Calculations on Te on O's site in monoclinic HfO2 (space group P21/c) (on the O site with 4 Hf neighbours at a mean 2.20 Å, net spin 0 μB at charge +4 and 1 μB at charge +3) with r²SCAN (remark: it has rearranged away from the named sites; one charge is never the lowest (negative U); an unsure charge correction; such values missed their lab check) yield an emission width at 0 K (electron capture at charge +4) of 0.51 eV.
With HSE06, we obtain for Cu_Si in c-silicon (net spin 1 μB at charge 0 and 0 μB at charge -1) (remark: the spin is unsure; a lower electronic state was found; such values missed their lab check) an emission width at 0 K (hole capture at charge -1) of 0.09 eV.
Calculations on Ge_N in hexagonal gallium nitride (net spin 0 μB at charge +5 and 1 μB at charge +4, in a metastable form at charge +5) with r²SCAN (remark: it has rearranged away from the named sites; the same atoms are lower as another defect; one charge is never the lowest (negative U); an unsure charge correction; one charge would lose its carrier to a band; such values missed their lab check) yield an emission width at 0 K (electron capture at charge +5) of 0.38 eV.
With HISS, we obtain for Fe_Si in beta-silicon nitride (net spin 4 μB at charge 0 and 5 μB at charge -1) (remark: the spin is unsure; may be a broken-symmetry spin state; such values missed their lab check) an emission width at 0 K (electron capture at charge 0) of 0.65 eV.
With HISS, we obtain for Siᵢ in 4H-silicon carbide (net spin 1 μB at charge -1 and 0 μB at charge -2) (remark: one charge is never the lowest (negative U); such values missed their lab check) an emission width at 0 K (hole capture at charge -2) of 0.39 eV.